Calculated properties

VSi in Amm2; PBE; volume 13.2 Å³ per atom
ordered ScIn0.5Ga0.5S3 in #8, (001)-plane biaxial strain: -2%; PBEsol; longest distance from In to its first shell of neighbours 2.794 Å; strain normal to the (001) plane 1.699 %
LaYTe6 in #38, (001) in-plane biaxial strain of +1%, no out-of-plane cell relaxation; PBE+D3(BJ); energy relative to the unstrained cell 2.962 meV/atom; mean in-plane stress, positive in tension 1.485 GPa
Cs2LiBiBr6 in #225, [111] axis strained uniaxially by -1%; PBEsol (remark: without LO-TO splitting); highest zone-center phonon frequency 209 cm⁻¹
YNbO4 in P2/c, +1.6% biaxial strain in the (001) plane; PET-MAD-S 1.6 (machine-learned potential); energy relative to the unstrained cell 5.141 meV/atom; mean in-plane stress, positive in tension 4.054 GPa
Ga3AlO6 in R3, +1.5% uniaxial strain along [0001], other dimensions held; PBEsol; energy relative to the unstrained cell 2.172 meV/atom; uniaxial stress, positive in tension 5.378 GPa
ordered ZnSe0.25S0.75 in #215; r2SCAN+D4; lowest optical phonon at the zone centre (negative if imaginary) 83.56 cm⁻¹; mean electronic relative permittivity 5.666; long-wavelength refractive index (mean over directions) 2.380; birefringence (extraordinary less ordinary index) 0.000
pyrochlore Cd2Ta2O7; RPBE (remark: doubtful: it includes the strain energy of another functional's geometry); formation energy -2.18 eV per atom
LuTaP2Cl2 in #166, under 6 GPa; r2SCAN+rVV10; density of states within about 0.2 eV of the Fermi level 0.444 states/eV per atom
Na2PtO2 in #71, (001)-plane biaxial strain: -1.2%; PBE (remark: without LO-TO splitting); highest zone-center phonon frequency 532 cm⁻¹
MoN in P63/mmc, +5.4% shear strain between [1-100] and [0001]; vdW-DF2; density of states within about 0.2 eV of the Fermi level 0.479 states/eV per atom; energy relative to the unstrained cell 15.98 meV/atom; shear stress 8.378 GPa
LiSbO2 in #156; LDA; volume 14.2 Å³ per atom
Cr2FeRuN in #123, under 4.5 GPa; LDA (VWN); computed band gap 0.00 eV
LiH in #225, +3% uniaxial deformation along [110], cell otherwise fixed; PBE; energy relative to the unstrained cell 1.682 meV/atom; uniaxial stress, positive in tension 2.667 GPa
Al2Pb in #225; r2SCAN (remark: without LO-TO splitting); highest zone-center phonon frequency 155 cm⁻¹
hcp Ir, under 10 GPa; PBEsol (remark: doubtful); mean Fermi velocity 5.611 10⁵ m/s